When La2Al2SiGeO10 [C2] is calculated with OFR2, the formation enthalpy is -2.99 eV per atom.

When the (001) facet of K2TeBr4I2 [C2/m] (19.3 Å slab) is calculated with HSE06 hybrid DFT, the calculated minimum direct energy gap is 2.671 eV.

When the (110) surface of CaSc4Zn5 [P4/mmm] (7.1 Å film) is calculated with DFT-LDA, the work function φ is 3.82 eV.

When a (10-11) film of FeSn (about 8 Å thick, with Pb for the outermost Sn) is calculated with DFT (PBEsol), the mean NN distance is 2.547 Å, the thickness between the outermost atoms is 8.955 Å and the minimum distance d_min from a substitution site to any atom in the rest of the slab is 2.687 Å.